Computed values

- monoclinic copper(II) oxide: LDA (remark: the same as without the splitting, since it is a metal in LDA) highest phonon at Γ with LO-TO splitting 560 cm⁻¹
- cubic SrTiO3 (space group Pm-3m): r2SCAN0 highest phonon at Γ with LO-TO splitting 807 cm⁻¹
- cubic SrF2 (space group Fm-3m): r2SCAN+D4 highest phonon at Γ with LO-TO splitting 390 cm⁻¹, LO phonon at Γ 390 cm⁻¹; vs experimental value: zone-centre LO phonon 374 cm⁻¹ (infrared absorption)
- cubic boron arsenide (space group F-43m): r2SCAN+D4 highest phonon at Γ with LO-TO splitting 708 cm⁻¹, LO phonon at Γ 708 cm⁻¹; vs experimental value: zone-centre LO phonon 714 cm⁻¹ (zinc blende, Raman scattering)
- URu2Si2 (space group I4/mmm): r2SCAN (remark: the same as without the splitting, since it is a metal in r²SCAN) highest phonon at Γ with LO-TO splitting 416 cm⁻¹
- fluorite-type lead(II) fluoride: r2SCAN highest phonon at Γ with LO-TO splitting 328 cm⁻¹, LO phonon at Γ 328 cm⁻¹; vs experimental value: zone-centre LO phonon 338 cm⁻¹ (fluorite, 298 K)
- double perovskite cesium sodium iron chloride (space group Fm-3m): BLYP highest phonon at Γ with LO-TO splitting 250 cm⁻¹
- hcp zinc (space group P63/mmc): HSE06+D3 (remark: the same as without the splitting, since it has no polar mode) highest phonon at Γ with LO-TO splitting 161 cm⁻¹
- Cu2CoSnS4 (space group I-42m): PBE+U highest phonon at Γ with LO-TO splitting 327 cm⁻¹
- K3YF6 (space group P21/c): revPBE highest phonon at Γ with LO-TO splitting 428 cm⁻¹
- perovskite yttrium orthoferrite: HSE06 highest phonon at Γ with LO-TO splitting 668 cm⁻¹
- NaCl-type lithium hydride: HSE06+D3 highest phonon at Γ with LO-TO splitting 1206 cm⁻¹, LO phonon at Γ 1206 cm⁻¹; vs experimental value: zone-centre LO phonon 140 meV
- europium difluoride (EuF2) (space group Fm-3m): vdW-DF3-opt2 (remark: the same as without the splitting, since it is a metal in vdW-DF3-opt2) highest phonon at Γ with LO-TO splitting 281 cm⁻¹; vs experimental value: zone-centre LO phonon 347 cm⁻¹ (fluorite, 298 K)
- magnetite (Fe3O4) (space group Fd-3m): r2SCAN+rVV10 (remark: the same as without the splitting, since it is a metal in r²SCAN+rVV10) highest phonon at Γ with LO-TO splitting 669 cm⁻¹
- wolframite nickel(II) tungstate: PBE0 highest phonon at Γ with LO-TO splitting 925 cm⁻¹
- monoclinic KLuW: PBE+D3 highest phonon at Γ with LO-TO splitting 916 cm⁻¹